Calculated properties

reaction Al(CH3CH(CH2)CH3)(Cp)* → Al(CH3CH(CH2)CH3)* + (Cp)* on Al/Cu-terminated η2-CuAl(001) (axes b < c < a) by RPBE//rev-vdW-DF2 (remark: this method puts whole depositions too far uphill) => surface reaction energy ΔE, each adsorbate in its own cell -0.58 eV
Ge vacancy near the SiO2/Si0.5Ge0.5(001) interface (Si0.5Ge0.5 strained to Si), 3.7 angstroms inside the Si0.5Ge0.5 from interface 1, at a site with 1 Ge and 3 Si bonds by HISS (remark: one site in one model; the same calculation in HSE06 missed its lab check) => effective correlation energy U (negative for negative-U behavior), charge state -1 0.28 eV
4H-carborundum (P63mc), Rh interstitial, 4H polytype, charge +1, spin 1, about C3v symmetry, nucleus: Si with 4 C at 1.88 to 1.89 Å, 3.78 Å from the atom with the most spin, mean of 3 alike by PBEsol on HSE06 geometries (remark: the ground state is unsure; the isotropic part lacks core polarization) => isotropic part of the ²⁹Si hyperfine tensor -14.2 MHz, ²⁹Si dipolar hyperfine coupling T (A∥ = a_iso + 2T) -0.97 MHz
adsorbate-free Ag(111), band of the rock of CH3 bonded to Si (mixed with the antisymmetric Si-C stretch of CH3 bonded to Si; the 3rd highest in wavenumber of 3 such; 2 modes per cell) at the reacting site after the step SiMe3(NMe2) → SiMe3* + NMe2*, 1.2 nm² per periodic cell by PBEsol (remark: not checked against measurements; the product may have lower forms) => IIR per cell (E ⊥ surface) 0.1 km/mol
h-BN (P63/mmc), B on N's site next to Be on B's site, at the measured lattice, charge 0, spin 1/2, about Cs symmetry, nucleus: N with 3 B at 1.45 Å, 3.3 Å from the atom with the most spin by HSE06 => smallest-magnitude principal value of the ¹⁴N hyperfine tensor 1.59 MHz, ¹⁴N HFC principal value Aii (second largest in magnitude) 1.63 MHz, largest-magnitude principal value of the ¹⁴N hyperfine tensor 3.65 MHz, core spin-polarisation contribution to the ¹⁴N Fermi contact term -0.55 MHz
Al2O3 (aluminium oxide) (R-3c), cleavage fracture on a (01-12) plane decorated with Si_Al substitutional defects, corundum-type structure, 2.05 Si per nm² or 1 per 2 primitive cells of the plane, neutral cell, cut between atomic planes 1.35 Å apart, with O outermost on both sides by r2SCAN => cohesive stress at a rigid separation of 2.2 Å 3.46 GPa
a free-standing (111) film of 6 cation layers cut from polar orthorhombic (Pca21) Hf0.5Zr0.5O2, polar axis c, Hf and Zr in alternate planes, with 1 × (OH⁻ added on the positive face and H⁺ added on the negative face), doped with 2 N for O and 1 O vacancy per 45 Å² cell, dopants in the outermost cation layer at the polarization's positive face by r2SCAN+rVV10 (remark: not checked against measurements; includes a lasting rearrangement of the host) => reaction energy for N doping by NH3 with H2O given off 2.182 eV per N
underdense amorphous InGaZnO4 of density 5.24 g/cm³, O atom (neighbours Ga at 1.84 Å (which has 4 O), Zn at 1.99 Å (4 O), In at 2.11 Å (5 O), In at 2.61 Å (4 O); 3.28 Å from the defect) at an O vacancy with one H 2.6 Å away (charge -1; as H on metal; the missing O was bonded to 2 In and 2 Zn; the metals nearest to the vacant site are In at 1.6 Å, In at 2.0 Å, Zn at 2.2 Å, Zn at 2.3 Å and Ga at 3.4 Å) by HSE06 ΔSCF on r2SCAN geometries (remark: not checked against measurements; a learned potential made the glass; metals trap two of the electrons, and in HSE06 such forms are almost never as stable as charge +1; without the cell's charged background, about 0.2 eV higher per unit of positive charge) => O 1s binding energy relative to the average for oxygen in the defect-free film -0.48 eV
Ge dangling bond (backed by three Si) with added OH near the interface of SiO2 on relaxed Si0.75Ge0.25(001), 0.6 Å from interface 2 on the Si0.75Ge0.25 side by HSE06 (remark: one site in one model; the site was built around H, so may be tight; a lower structure may be missing; not checked against measurements) => binding energy of OH at the defect relative to a free OH radical (positive if bound), same charge 0 before and after 3.63 eV, ΔEb (positive if bound) relative to a free OH radical for EF = E_VBM(Si0.75Ge0.25) 3.63 eV, passivation energy relative to a free OH radical (positive for binding), mid-gap Fermi level in Si0.75Ge0.25 3.45 eV, binding energy (positive if bound) relative to a free OH radical, Fermi level at the CBM of Si0.75Ge0.25 2.94 eV
amorphous In-Ga-Zn oxide (In:Ga:Zn = 3:2:1), O atom (bonded to 4 In; 2.98 Å from the defect) at an O vacancy (charge 0; the missing O was bonded to 3 In; nearest metals In at 1.9 Å, In at 1.9 Å, In at 2.5 Å, In at 3.0 Å and Ga at 3.4 Å) by r2SCAN (remark: not checked against measurements; a learned potential made the glass; with the core hole its sign may differ) => O 1s XPS binding energy shift (initial-state approximation) referenced to the mean of all O sites in the defect-free film 0.71 eV, defect-induced initial-state shift in the O 1s binding energy of the same atom 0.43 eV
the reaction H2* → 2 H* on Ru(0001) precovered with 9.8 NH per nm², 1.02 nm² cell by RPBE//rev-vdW-DF2 (remark: the layer rearranges into a higher form than its reference, and a lower one may exist; getting through the layer probably has a higher barrier) => activation energy from the adsorbed reactant 0.43 eV, reverse reaction barrier with respect to separately adsorbed products 0.37 eV, transition-state energy referenced to the vapour-phase reactant 0.45 eV
the reaction CH3CH2CH2* → CH3CHCH2* + H* on Al/Cu-terminated θ-CuAl2(101) by r2SCAN+rVV10//rev-vdW-DF2 (remark: the same calculation in rev-vdW-DF2 missed its lab check) => activation energy from the adsorbed reactant 1.32 eV
*H2O → *OH + *H on PF3*-precovered Rh(111), 3.0 PF3* nm⁻², slab cell with a surface area of 1.01 nm² by RPBE//rev-vdW-DF2 (remark: not checked against measurements) => surface reaction energy ΔE, each adsorbate in its own cell 0.31 eV
Pbcn-phase HfO2 with 3.12% uncompensated O vacancies on the O sublattice, epitaxially matched to polar-phase (001) at -2% in-plane biaxial strain, oriented to minimize its own energy, Hf32O62 cell by r2SCAN (remark: not checked against measurements) => shortest pseudocubic lattice parameter 4.927 Å, middle pseudocubic lattice parameter 5.140 Å, largest of the three pseudocubic cell lengths 5.722 Å
AlAs (F-43m), interstitial Zn at the Al core of the 30° Shockley partial, Burgers vector 1/6⟨112⟩, line along ⟨110⟩, glide plane (111), core structure: glide set, with its core atoms paired along the line, one defect per 16.1 Å of line by HSE06 on r2SCAN geometries (remark: the same calculation in r2SCAN missed its lab check in Si; includes the potential of a charged line, which depends on the cell) => Eb to the dislocation (q = +2, Eb > 0 attractive) 1.17 eV
MoO2Cl2 adsorption on GaN(0001) with Cl coverage of three quarters relative to the top Ga atoms, coverage 0.95 × 10¹⁴ cm⁻², molecular state by RPBE-D3//r2SCAN+rVV10 (remark: not checked against measurements; distant slab atoms move, so it may depend on the cell's size; the slab has an unscreened polarization field) => adsorption energy, defined as E(adsorbate/surface) − E(surface) − E(free adsorbate) -0.26 eV